First-principles data

formula  symmetry  case  theory  remark  result
tetragonal ordered Ge0.5Sn0.5HfC  I-4m2, #119  -  PBEsol  -  mean atomic volume 18.6 Å³/atom
triclinic C6H17SbN2O5  P-1, #2  -  rVV10  -  heat of formation -0.46 eV/atom
rhombohedral MgPbMn2Te4  R3m, #160  -  HSE12s  not the ground state  electron effective mass m* 0.60 m₀
rhombohedral Zr2WTi2C5  R-3m, #166  P = 12 GPa  HSE12s  -  mean atomic volume 10.7 Å³/atom
monoclinic ordered BeHg0.5Zn0.5S2  Cm, #8  -  HSE06  -  mean atomic volume 18.3 Å³/atom
NbCo4Ge3  I4/mmm  -  HSE06  doubtful: it relaxed to a cell whose proportions differ from the given one's by over 8%  electronic density of states near the Fermi level (within about 0.2 eV) 0.196 states/eV per atom; spin polarization around the Fermi energy 71.37 %; second-order elastic constant C11 210.1 GPa; second-order elastic constant C12 128.3 GPa; second-order elastic constant C13 131.1 GPa; second-order elastic constant C33 264.3 GPa
Nb2NiAl3  P63/mmc  -1.2% biaxial strain in the (10-10) plane  MVS  -  electronic density of states near the Fermi level (within about 0.4 eV) 0.460 states/eV per atom
orthorhombic Mo2Ni3Au3  Pmmn, #59  -  r2SCAN  -  heat of formation 0.24 eV/atom